DFT results

Cs4Ga4TeSe7 (P1, triclinic) by r2SCAN meta-GGA => density 4.30 g/cm³, energy above competing phases 18 meV/atom, cohesive energy 3.25 eV/atom
Ba3HfO5 (P4/mmm, tetragonal) by r2SCAN meta-GGA => volume 18.0 Å³ per atom
Co2NiSb3 (P63/mcm, hexagonal) by r2SCAN meta-GGA (remark: the magnetic order is undecided) => magnetic moment 0.00 μB per atom
Mg2Ag7Ga3 (P-3m1, trigonal) by r2SCAN meta-GGA => magnetic moment 0.00 μB per atom
Li3La(CN2)3 (R3c), (10-10) surface by r2SCAN meta-GGA => surface energy 0.45 J/m²
ScAg3Hg2 (P4/mmm, tetragonal) by r2SCAN meta-GGA => density 11.02 g/cm³, energy above competing phases 43 meV/atom, cohesive energy 2.41 eV/atom, states at Fermi level 0.44 per eV per atom
Mg2Au3TaO6 (C2/m) by r2SCAN meta-GGA => volume 12.9 Å³ per atom
LaTa3W3MoS14 (P63/m, hexagonal) by r²SCAN+rVV10 => formation energy -1.22 eV per atom